DFT results

Y₃Pt₂Ni (No. 11)
functional: DFT (PBEsol)
density of electronic states g(E) within roughly 0.4 eV on either side of the Fermi level: 0.638 states/eV per atom

Ca5Zn2Al (Fmmm), Hg substituting for Zn, 1 in 8
functional: HISS+SOC
density of electronic states g(E) within roughly 0.4 eV on either side of the Fermi level: 0.547 states/eV per atom

Y₃Ru₃Zn₈ (No. 12)
functional: r2SCAN meta-GGA
density of electronic states g(E) within roughly 0.4 eV on either side of the Fermi level: 0.567 states/eV per atom

Pt₉CuZn₂ (No. 123)
functional: optB88-vdW
density of electronic states g(E) within roughly 0.4 eV on either side of the Fermi level: 0.779 states/eV per atom

La3Rh2 (R-3)
functional: N12-SX
density of electronic states g(E) within roughly 0.4 eV on either side of the Fermi level: 0.620 states/eV per atom

LaAuAs (P3m1), neutral La vacancy, 27-atom cell
functional: DFT (PBEsol)
density of electronic states g(E) within roughly 0.4 eV on either side of the Fermi level: 0.499 states/eV per atom

ScTa8 (I4/mmm)
functional: HSE06 hybrid DFT
density of electronic states g(E) within roughly 0.4 eV on either side of the Fermi level: 1.114 states/eV per atom

Sc₂C (No. 164), Ag-on-Sc substitution (Ag(Sc)), doped with 25% silver
functional: r2SCAN meta-GGA
density of electronic states g(E) within roughly 0.4 eV on either side of the Fermi level: 0.628 states/eV per atom

WC-type RuB, N-on-B substitution (N(B)), doped with 12.5% nitrogen
functional: rSCAN
density of electronic states g(E) within roughly 0.4 eV on either side of the Fermi level: 0.312 states/eV per atom

TaWCo3 (Cc)
functional: DFT (PBEsol)
density of electronic states g(E) within roughly 0.4 eV on either side of the Fermi level: 0.864 states/eV per atom
ΔH_mix relative to Ta₂Co₃ (Fdd2) and W₂Co₃ (Fdd2): -4.168 meV atom⁻¹

Mn₃N₂ (No. 123), Rh-on-Mn substitution (Rh(Mn)) (14-fold site), 1 out of 24
functional: r2SCAN meta-GGA
density of electronic states g(E) within roughly 0.4 eV on either side of the Fermi level: 0.324 states/eV per atom
degree of spin polarisation around E_F: 1.16 %
total spin moment m_s of the cell: 3.18 Bohr magnetons
largest atomic spin magnetic moment: 3.516 Bohr magnetons

Ni₂AuSn₄ (No. 166), Li-on-Au substitution (Li(Au)), 1 out of 4
functional: SOGGA
density of electronic states g(E) within roughly 0.4 eV on either side of the Fermi level: 0.382 states/eV per atom

YCuMnTe₃ (No. 63)
functional: MVS
density of electronic states g(E) within roughly 0.4 eV on either side of the Fermi level: 0.062 states/eV per atom
degree of spin polarisation around E_F: 27.68 %
largest atomic spin magnetic moment: 4.334 Bohr magnetons

L10 AuCu (No. 123), W-on-Cu substitution (W(Cu)), 1 out of 16
functional: DFT (PBEsol)
density of electronic states g(E) within roughly 0.4 eV on either side of the Fermi level: 0.382 states/eV per atom

Fe2PtPd (P2/m), Au substituting for Pt, 1 in 8
functional: DFT (PBEsol)
density of electronic states g(E) within roughly 0.4 eV on either side of the Fermi level: 0.741 states/eV per atom
degree of spin polarisation around E_F: -46.04 %
total spin moment m_s of the cell: 51.74 Bohr magnetons
largest atomic spin magnetic moment: 2.934 Bohr magnetons

Nb₇C₃N₄ (No. 187), B-on-C substitution (B(C)) (site 2 of 2), doped with 16.7% boron
functional: optB86b-vdW
density of electronic states g(E) within roughly 0.4 eV on either side of the Fermi level: 0.482 states/eV per atom

BaSrPtZn (No. 160), Ca-on-Sr substitution (Ca(Sr)), 1 out of 7
functional: HSE06 hybrid DFT
density of electronic states g(E) within roughly 0.4 eV on either side of the Fermi level: 0.584 states/eV per atom

Co₄Ni₆CuRu (No. 139)
functional: DFT-LDA
density of electronic states g(E) within roughly 0.4 eV on either side of the Fermi level: 1.288 states/eV per atom
degree of spin polarisation around E_F: -44.60 %
largest atomic spin magnetic moment: 1.755 Bohr magnetons

RuPdSb (F-43m)
functional: MS-B86bl
density of electronic states g(E) within roughly 0.4 eV on either side of the Fermi level: 0.583 states/eV per atom

Fe₄Pt₅Ni₄ (No. 2), neutral Ni-on-Pt antisite (Ni(Pt)) (next to 4 Fe and 8 Pt), cell size N_atoms = 26
functional: mBEEF
density of electronic states g(E) within roughly 0.4 eV on either side of the Fermi level: 0.651 states/eV per atom
degree of spin polarisation around E_F: -54.84 %
total spin moment m_s of the cell: 36.12 Bohr magnetons
largest atomic spin magnetic moment: 3.301 Bohr magnetons

VZn₇ (No. 225), Mo-on-vanadium substitution (Mo(V)), 1 out of 4
functional: DFT (PBEsol)
remark: doubtful
density of electronic states g(E) within roughly 0.4 eV on either side of the Fermi level: 0.377 states/eV per atom

pyrite-type IrO₂, Cl-on-O substitution (Cl(O)), 1 out of 16
functional: HSE06 hybrid DFT
density of electronic states g(E) within roughly 0.4 eV on either side of the Fermi level: 0.513 states/eV per atom

Ca₆ZnAl (No. 12)
functional: BEEF-vdW
density of electronic states g(E) within roughly 0.4 eV on either side of the Fermi level: 0.870 states/eV per atom

α-SnO (No. 129), Si-on-Sn substitution (Si(Sn)), 1 out of 16
functional: mBEEF
density of electronic states g(E) within roughly 0.4 eV on either side of the Fermi level: 0.068 states/eV per atom